Calculated properties

[r²SCAN] InGa3Al2N6 in Pm, No. 6, neutral V_Ga defect (site 1 of 3), 24-site supercell: average displacement of first-nearest-neighbor atoms away from the defect site = 0.223 Å, max. displacement of host atoms = 0.246 Å
[LDA] α-Ga2O3 in R-3c, No. 167 (remark: doubtful: it includes the strain energy of another functional's geometry): ΔHf = -2.2 eV/atom [lab value: Ga2O3 (C2/m): formation enthalpy -1080 kJ/mol (298 K)]
[r²SCAN] beta-Ag2Te, neutral V_Ag defect (10-fold site), 24-site supercell: D(E) averaged from about 0.4 eV below to about 0.4 eV above EF = 0.294 states/eV per atom
[LDA] LaSb2As3 in Amm2, No. 38, Sn_As defect (next to 6 Sb), +1.5% biaxial strain in the (10-10) plane (indexed on the ordered cell), 8.33% Sn doping: D(E) averaged from about 0.4 eV below to about 0.4 eV above EF = 0.450 states/eV per atom
[r²SCAN] Co3PtGeSi3 in R3, No. 146, neutral Co_Pt defect, 32-atom simulation cell, with respect to the elemental phases: defect formation energy = -0.6 eV
[r²SCAN] Na2CdPb in F-43m, No. 216, neutral Cd_Pb defect, 32-site supercell: D(E) averaged from about 0.4 eV below to about 0.4 eV above EF = 0.175 states/eV per atom
[PBE+D3(BJ)] Sn3S2Se4 in Cm, No. 8, two-dimensional crystal, thickness of 2 layers (remark: doubtful): ionization potential = 5.9 eV
[LDA] Ag4WO4 in I4/mmm, No. 139, (001) facet, t_film = 9.7 Å: computed band gap = 1.3 eV
[MACE-MPA-0 (machine-learned potential)] ordered Al0.75In0.25P in P-43m, No. 215, neutral In_Al defect, 32-atom simulation cell, with respect to the elemental phases: defect formation energy = 0.9 eV
[PBE] Zr2Ni in I4/mcm, No. 140, (101) facet, t_film = 10.0 Å (remark: doubtful: it includes the strain energy of another functional's geometry): surface energy γ = 1.7 J/m²
[PBEsol] Sr4HfTiZr2O12 in P4/m, No. 83: mean atomic volume = 13 Å3/atom
[LDA] Pb4SSe2Te in Pmmm, No. 47: compression modulus = 58 GPa